Calculated properties

crystal; system; functional; remark; result
decomposition of surface-bound CHCHO to surface-bound C2H2 and oxygen adatom on Pt(111); -; harmonic transition-state theory on rev-vdW-DF2; this method missed its lab check on barriers; "log₁₀ of the forward rate constant k_f (s⁻¹) at 200 °C -4.8; log₁₀ of the forward rate constant k_f (s⁻¹) at 300 °C -1.8; log₁₀ of the forward rate constant k_f (s⁻¹) at 400 °C 0.4; log10(k_rev/s⁻¹) at 300 °C, per site at unit coverages 1.6"
the reaction Ti(CH3CH(CH3)O)4* → Ti(CH3CH(CH3)O)3* + CH3CH(CH3)O* on N/Ti-terminated TiN(100); -; harmonic transition-state theory on RPBE//rev-vdW-DF2; -; "log₁₀ of the forward rate constant k_f (s⁻¹) at 200 °C 0.2; log₁₀ of the forward rate constant k_f (s⁻¹) at 300 °C 2.6; log₁₀ of the forward rate constant k_f (s⁻¹) at 400 °C 4.2; log10(k_rev/s⁻¹) at 300 °C, per site at unit coverages 0.8; log₁₀ of the surface reaction probability per collision from the gas phase at 300 °C -18.1"
*SiH2F2 → *SiH2F + *F on Mo3Si(110) (Si-terminated); -; harmonic transition-state theory on optB88-vdW//rev-vdW-DF2; the same calculation in rev-vdW-DF2 missed its lab check on barriers; "log₁₀ of the forward rate constant k_f (s⁻¹) at 200 °C 5.3; log₁₀ of the forward rate constant k_f (s⁻¹) at 300 °C 6.6; log₁₀ of the forward rate constant k_f (s⁻¹) at 400 °C 7.5; log10(k_rev/s⁻¹) at 300 °C, per site at unit coverages 9.6; log₁₀ of the surface reaction probability per collision from the gas phase at 300 °C -0.1"
CH3NH2* → CH3* + NH2* on Mo(110); -; harmonic transition-state theory on optB88-vdW//rev-vdW-DF2; "the same calculation in rev-vdW-DF2 missed its lab check on barriers; a lower path, on which other bonds change too, may exist; probably too high; only an estimate, as no saddle converged"; "log₁₀ of the forward rate constant k_f (s⁻¹) at 200 °C -1.8; log₁₀ of the forward rate constant k_f (s⁻¹) at 300 °C 0.6; log₁₀ of the forward rate constant k_f (s⁻¹) at 400 °C 2.4; log10(k_rev/s⁻¹) at 300 °C, per site at unit coverages -10.0; log₁₀ of the surface reaction probability per collision from the gas phase at 300 °C -4.9"
*RhCl(PF3)2 + *AlH2 → *Rh(PF3)2 + *AlH2Cl on the mixed Al/Rh-terminated RhAl(110) surface; -; harmonic transition-state theory on r2SCAN+rVV10//rev-vdW-DF2; "the same calculation in rev-vdW-DF2 missed its lab check on barriers; the barrier may be far too high, as the path may not begin at the reactant's lowest pose; no saddle was found on the path"; "log₁₀(k_1/s⁻¹), forward step, per site with θ = 1 for each adsorbed reactant, T = 200 °C 4.7; log₁₀(k_1/s⁻¹), forward step, per site with θ = 1 for each adsorbed reactant, T = 300 °C 6.3; log₁₀(k_1/s⁻¹), forward step, per site with θ = 1 for each adsorbed reactant, T = 400 °C 7.3; log10(k_rev/s⁻¹) at 300 °C, per site at unit coverages -7.8"
the reaction CH3C(O)CHCCH2* → CH3CCHCCH2* + O* on Al/Sc-terminated Al3Sc(111); -; harmonic transition-state theory on optB88-vdW//rev-vdW-DF2; the same calculation in rev-vdW-DF2 missed its lab check on barriers; "log₁₀ of the forward rate constant k_f (s⁻¹) at 200 °C 6.2; log₁₀ of the forward rate constant k_f (s⁻¹) at 300 °C 7.3; log₁₀ of the forward rate constant k_f (s⁻¹) at 400 °C 8.0; log10(k_rev/s⁻¹) at 300 °C, per site at unit coverages -5.8; log₁₀ of the surface reaction probability per collision from the gas phase at 300 °C 0.0"
*AlI2 → *AlI + *I on Al3Ta(110) (Al-terminated); -; harmonic transition-state theory on rev-vdW-DF2; this method missed its lab check on barriers; "log₁₀ of the forward rate constant k_f (s⁻¹) at 200 °C 8.8; log₁₀ of the forward rate constant k_f (s⁻¹) at 300 °C 9.4; log₁₀ of the forward rate constant k_f (s⁻¹) at 400 °C 9.8"
the reaction CH3NC(CH3)NCH2* → CH3NC(CH3)NCH* + H* on Al/Ni-terminated NiAl(110); -; harmonic transition-state theory on RPBE//rev-vdW-DF2; -; "log₁₀ of the forward rate constant k_f (s⁻¹) at 200 °C 5.9; log₁₀ of the forward rate constant k_f (s⁻¹) at 300 °C 7.1; log₁₀ of the forward rate constant k_f (s⁻¹) at 400 °C 8.0; log10(k_rev/s⁻¹) at 300 °C, per site at unit coverages 8.7; log₁₀ of the surface reaction probability per collision from the gas phase at 300 °C -4.1"
decomposition of surface-bound CCHCHO to surface-bound CCHCO and hydrogen adatom on Co(0001); -; harmonic transition-state theory on RPBE//rev-vdW-DF2; -; "log₁₀ of the forward rate constant k_f (s⁻¹) at 200 °C 6.4; log₁₀ of the forward rate constant k_f (s⁻¹) at 300 °C 7.5; log₁₀ of the forward rate constant k_f (s⁻¹) at 400 °C 8.3; log10(k_rev/s⁻¹) at 300 °C, per site at unit coverages 8.7"
the reaction IrF6* + SiI3* → IrF5* + SiFI3* on Si-terminated IrSi(011) (axes b < a < c); -; harmonic transition-state theory on r2SCAN+rVV10//rev-vdW-DF2; "the same calculation in rev-vdW-DF2 missed its lab check on barriers; only an estimate, as no saddle converged"; "log₁₀(k_1/s⁻¹), forward step, per site with θ = 1 for each adsorbed reactant, T = 200 °C -25.3; log₁₀(k_1/s⁻¹), forward step, per site with θ = 1 for each adsorbed reactant, T = 300 °C -18.5; log₁₀(k_1/s⁻¹), forward step, per site with θ = 1 for each adsorbed reactant, T = 400 °C -13.7; log10(k_rev/s⁻¹) at 300 °C, per site at unit coverages -26.3"
reaction iPr-amd* → CH3CH(CH3)NC(CH2)NCH(CH3)CH3* + H* on Si-terminated CoSi2(111); iPr-amd: N,N'-diisopropylacetamidinate; harmonic transition-state theory on optB88-vdW//rev-vdW-DF2; the same calculation in rev-vdW-DF2 missed its lab check on barriers; "log₁₀ of the forward rate constant k_f (s⁻¹) at 200 °C 6.1; log₁₀ of the forward rate constant k_f (s⁻¹) at 300 °C 7.3; log₁₀ of the forward rate constant k_f (s⁻¹) at 400 °C 8.1; log10(k_rev/s⁻¹) at 300 °C, per site at unit coverages 7.8"
reaction Ta((CH3)3CN)(CH3NCH2)(N(CH3)2)2* → Ta((CH3)3CN)(N(CH3)2)2* + CH3NCH2* on Si-terminated TaSi2(10-12); -; harmonic transition-state theory on optB88-vdW//rev-vdW-DF2; the same calculation in rev-vdW-DF2 missed its lab check on barriers; "log₁₀ of the forward rate constant k_f (s⁻¹) at 200 °C 4.1; log₁₀ of the forward rate constant k_f (s⁻¹) at 300 °C 5.6; log₁₀ of the forward rate constant k_f (s⁻¹) at 400 °C 6.7; log10(k_rev/s⁻¹) at 300 °C, per site at unit coverages -3.1"